First-principles data

r²SCAN gives Sr4AgGa3 (space group Pmm2, No. 25) a DOS(EF) of 0.85 per eV per atom.